{"compound": "fluorinated wz-ZnO(10-10), 11.9 F nm⁻²", "system": "ligand transfer F* + Zn(acac)2 → acac* + ZnF(acac), which hands acac to a top Zn atom (originally bonded to 4 F and 1 O), 1.34 nm² cell", "method": "r²SCAN+rVV10", "remark": "the surface is metastable, as it has a lower form", "new O–Zn bond length in the product [Å]": 2.04}